DFT results

crystal & space group & system & method & C$_{Q}$(⁶⁹Ga) [MHz] & local spin population from Voronoi analysis [electrons] \\
\hline
wurtzite GaN & P6$_{3}$mc, no. 186 & $\mathrm{K_{Ga}}$, charge -1, spin 1/2, about Cs symmetry, nucleus: Ga with 4 N at 1.93 to 1.96 Å, 1.96 Å from the atom with the most spin & PBEsol on HSE06 geometries & 16.0 & -0.001 \\